Computed values

Formula; System; Theory; Atomic spin population (Voronoi partitioning) [electrons]
Si; In_{Si}-Sn_{Si} pair, charge 0, spin 1/2, about C3v symmetry, nucleus: Si with 4 Si at 2.34 to 2.36 Å, 7.87 Å from the atom with the most spin, mean of 3 alike; r2SCAN on HSE06 geometries; 0.013